| Compound | Space group | System | Theory | Remark | Result |
|---|---|---|---|---|---|
| SiMe3(NMe2) adsorbed on Ge(110), with one H on each top Ge atom | - | 0.74 intact molecules per nm² | rev-vdW-DF2//r2SCAN+rVV10 | not checked against measurements | adsorption energy, negative when adsorption is favourable -0.42 eV |
| Mo3Al | #223 | B bound to the Mo vacancy, B coordination: 11 Mo + 1 Al, one Al atom shifted from Al site to Mo site | PBEsol on rescaled r2SCAN geometries | not checked against measurements | binding energy of interstitial boron to the vacancy excluding ZPE (positive for attraction) 3.33 eV; B–vacancy binding energy (relative to interstitial B, positive for attraction, with r2SCAN ZPE correction) 3.41 eV |
| an extra Ti atom in organosilicate glass (SiCOH) with two methyl groups to three Si | - | charge 0, mean over cells' lowest sites | DFT-r2SCAN | this method missed its lab check; the glass is a bond-switching model | NN distance around Ti 1.85 Å |
| model 2 of the a-HfO2/a-SiO2 interface with a nearby oxygen vacancy | - | 5.4 Å into the amorphous HfO2 from interface 1, total charge 0, reaction: among the atoms of the O vacancy + H2, a step that breaks Hf-H, Hf-H, Hf-H and Hf-O and forms Hf-H, Hf-H, Hf-O, Hf-H and Hf-O | DFT-r2SCAN | one path at one site in one model; not checked against measurements | energy change from the isolated neutral site and gaseous H2 to the initial state -1.56 eV; relative energy of the final state (zero: separated neutral site and H2 gas molecule) -1.58 eV |
| amorphous In-Zn-O with In:Zn = 2:1 | - | O atom (bonded to 3 In and 1 Zn; to 3 In without the defect; 2.37 Å from the defect) at an O vacancy holding one H (charge +1; as H on metal; the missing O was bonded to 2 In and 1 Zn; nearest metals Zn at 1.8 Å, In at 2.1 Å, In at 2.6 Å, In at 3.7 Å and Zn at 3.8 Å) | DFT-r2SCAN | not checked against measurements; a learned potential made the glass; includes a lasting rearrangement of the glass; without the cell's charged background, about 0.2 eV higher per unit of positive charge; with the core hole its sign may differ | initial-state O 1s core-level binding energy shift relative to the O average in the defect-free film 0.04 eV; ΔEB(O 1s, initial state) with respect to the same site in the defect-free cell 0.44 eV |
| product complex of the vapor-phase ligand redistribution MoO(CH3)2Cl2 + Al(CH3)3 → MoO(CH3)3Cl + Al(CH3)2Cl | - | spin multiplicity 1 | ωB97X-V | - | Al–Cl separation for the bond created by the reaction 2.23 Å; Al-Cl Mayer bond order (bond formed by the reaction) 0.75 |
| otherwise bare InAs(110) | - | reaction CH3* → CH2* + H* (decomposition of an adsorbed fragment; the group's H moves to a surface As atom that is bonded to its site, and its C atom bonds to a surface In atom that is two bonds from its site) at two bonded surface atoms (In-CH3 and As-H), A = 1.57 nm² per surface cell | r2SCAN+rVV10 | - | TS distance between the H and As atoms that become bonded 1.79 Å; TS distance between the C and In atoms that become bonded 2.33 Å; TS bond length of the C–H bond that is cleaved 1.48 Å; lower-bound estimate of the transition structure's imaginary frequency 1466 cm⁻¹ |
| baddeleyite-type HfO2 | - | F_O-Sr_Hf, charge 0, spin 1/2, on the O site with 3 Hf at a mean 2.08 Å, about C1 symmetry, nucleus: O with 2 Hf at 2.03 to 2.10 Å, 1 O at 2.09 Å and 1 Sr at 2.37 Å, with the most spin | PBEsol on HSE06 geometries | this charge is never the stable one | isotropic ¹⁷O HFCC -36.3 MHz; axial component of the ¹⁷O hyperfine tensor, (A∥ − A_iso)/2 -76.2 MHz; quadrupolar coupling constant χ of oxygen-17 -7.21 MHz; integrated spin magnetization in the atom's Voronoi volume 0.482 electrons |
| wurtzite AlN | #186 | B_Al-Zr_Al, charge -1, spin 1, about Cs symmetry, nucleus: Al with 4 N at 1.90 to 1.91 Å, 2.97 Å from the atom with the most spin, mean of 2 alike | PBEsol on HSE06 geometries | sensitive to the k-mesh; the isotropic part lacks core polarization | isotropic hyperfine parameter a for ²⁷Al 15.1 MHz; ²⁷Al anisotropic hyperfine constant b (A∥ = a + 2b) 3.49 MHz |
| HfZrO4 | #7 | F_O-Ga_Hf, polar orthorhombic phase, Hf and Zr in alternate (001) planes, charge -1, spin 1/2, on the O site with 2 Hf and 1 Zr at a mean 2.11 Å, about C1 symmetry, nucleus: F with 1 Hf at 2.07 Å and 1 Zr at 2.20 Å, part of the defect, 2.54 Å from the atom with the most spin | r2SCAN on HSE06 geometries | this charge is never the stable one | integrated spin magnetization in the atom's Voronoi volume 0.037 electrons |
| SiMe3Cl adsorbed on bare β-Si3N4(10-10) | - | 0.76 intact molecules per nm² | rev-vdW-DF2//r2SCAN+rVV10 | not checked against measurements; at best metastable, as a reacted form is lower in r2SCAN+rVV10 | adsorption energy, negative when adsorption is favourable -1.38 eV |
| second transition state in the aqueous oxidation of the Si-C bond of Si(OSiH3)(OH)2-CH3 (a cluster model of a low-k organosilicate) by H2O2 with F⁻ | - | 3 further explicit waters, etchant at 1 mol/L, its parts already together, multistep oxidation; at this point: C-O forms, Si-C breaks, O-O breaks and 2 H transfers | ωB97M-V/SMD//B3LYP-D4 | - | Si-C Wiberg bond order (bond to the leaving group) 0.55; IAO charge on the central Si atom 1.79 e; IAO-derived partial atomic charge on the C being displaced -0.82 e |
| Cu(110) (clean surface) | - | ordered monolayer of the phosphonic acid C8H19O3P (R-PO(OH)2 → RPO3H* + ½ H2, R = octyl), 3.19 × 10¹⁴ molecules/cm², 2 per cell | BEEF-vdW on rev-vdW-DF2 geometries | not checked against measurements; a thicker slab binds a little more weakly | per-molecule reaction energy ΔEr (from the uncoated surface and gaseous reactant, ΔEr < 0 favorable) -1.80 eV |
| HF2⁻ attack on a Si(GeH3)(SiH3)(OH)-GeH3 cluster representing SiGe with Si–Ge bond rupture in aqueous medium | - | 3 additional explicit water molecules, 1 M etchant, associative mechanism | ωB97M-V/C-PCM//B3LYP-D4 | this method missed its lab check; in ωB97M-V/SMD it lies below a neighboring minimum, so is no barrier from that side | free energy of the H-transfer transition state TS3 relative to the isolated reactants at 25 °C 36.4 kJ/mol |
| amorphous InGaZnO_x (In/Ga/Zn molar ratio 5/1/6) | - | In atom (with a share of the trapped electrons; neighbours O at 2.11, 2.14, 2.20 and 2.38 Å; nearest metal Ga at 2.75 Å; 5.27 Å from the defect) at interstitial H (charge -1; as a hydroxyl; nearest metals Zn at 2.4 Å, Zn at 2.4 Å, Zn at 2.4 Å, Ga at 2.6 Å and In at 2.7 Å) | LAK ΔSCF on r2SCAN geometries | not checked against measurements; a learned potential made the glass; it may ionize in a larger cell; metals trap two of the electrons, and in HSE06 such forms are almost never as stable as charge +1; includes a lasting rearrangement of the glass; without the cell's charged background, about 0.2 eV higher per unit of positive charge | In 3d BE shift vs. mean In BE of the defect-free film -0.57 eV |
| fluorinated anatase TiO2(101) surface holding 5.2 bridging and 5.2 terminal F per nm² | - | intact adsorbed iPrOH, surface coverage 0.86 nm⁻² | r2SCAN on r2SCAN+rVV10 geometries | - | E_vac(with adsorbate) − E_vac(without adsorbate) -1.04 eV |